Computed values

Crystal  Space group  Method  Result
HfZrTi$_{2}$V$_{2}$Ru$_{2}$  P$\bar{4}$m2  r²SCAN  D(E) averaged from about 0.4 eV below to about 0.4 eV above E$_{F}$ 0.657 states/eV per atom; maximum site-projected spin moment 2.320 μ_B
Zr8Ru3Pd  P4/mmm  HSE03  D(E) averaged from about 0.4 eV below to about 0.4 eV above E$_{F}$ 0.712 states/eV per atom